Simulation summary

r2SCAN ΔSCF on HSE06 geometries predicts that an O atom (bonded to 1 H at 0.96 Å, 1 Ga at 1.85 Å and 1 In at 2.34 Å; bonded to the added H; 3.4 Å into the amorphous InGa3Zn2O8 from the interface) at C on O's site with added H (charge +7; 2.9 Å into the amorphous InGa3Zn2O8 from the interface) in a stack of amorphous HfO2 on amorphous InGa3Zn2O8 (remark: atoms' shifts narrowly missed their lab check; one small model of the interface; includes a wider rearrangement of the stack; an unsure alignment; atoms move off their sites) has an O 1s binding energy shift with respect to the same atom without the defect of 2.68 eV.